Formula; Space group; Case; Functional; Remark; Result
InVO₄-V; -; -; evGW0@r2SCAN; -; "calculated maximum bandgap in the neighbourhood of the Fermi energy 3.401 eV; calculated HOMO-LUMO gap 3.401 eV"
ZnCd4S2Te3; Cm; -; DFT (PBEsol); -; mean atomic volume 29 Å³/atom
TiIrRhIn; I-4m2; Sc substituting for Ti, 1 in 8; DFT (LDA); doubtful: it includes the strain energy of another functional's geometry; substitution energy -0.4 eV
Fe₃Si; P6₃/mmc; indium at the silicon position (In(Si)), dopant: In, 25%; PBEsol+DMFT; -; "largest screened d-shell local moment in the paramagnetic phase 1.351 μ_B; largest unscreened (instantaneous) d-shell local moment 2.111 μ_B"
ordered Ga₀.₄Al₀.₆; R3̄m; tin at the aluminum position (Sn(Al)) (next to 6 Al and 6 Ga), 1/21 substitution; DFT (r2SCAN); -; substitution energy 0.8 eV
Hg₃Zn₂Se₂Te₃; Cm; -; DFT (PBEsol); -; calculated HOMO-LUMO gap 0.000 eV
Ni₄Ag₃In₃; P3̄m1; gallium at the indium position (Ga(In)) (11-fold site), 1/9 substitution; DFT (r2SCAN); -; substitution energy 0.0 eV
KAg2SbSe4; I-42m; (100) surface, 7.0 Å film; hybrid DFT (HSE06); doubtful: the cells may differ in a second way, such as a distortion that only some of them made, so their differences needn't come from the stated change; surface formation energy 0.1 J m⁻²
Ba₂AuSi(112̄0) surface; R3m; film 6.7 angstroms in thickness; PET-MAD-S 1.6 (machine-learned potential); -; surface formation energy 0.6 J m⁻²
Mg₂VI₆; P3̄1m; free-standing 2D crystal, number of layers: 2; DFT (LDA); -; net magnetic moment μ 0.3 μB per atom
LaOH; F-43m; neutral O vacancy, 24-atom cell; r2SCAN+rVV10; -; "calculated maximum bandgap in the neighbourhood of the Fermi energy 2.811 eV; calculated HOMO-LUMO gap 0.000 eV"
Co5Si; P4/mmm; -; PBEsol+DMFT; -; "largest screened d-shell local moment in the paramagnetic phase 0.996 μ_B; largest unscreened (instantaneous) d-shell local moment 1.674 μ_B; quasiparticle mass enhancement 2.454"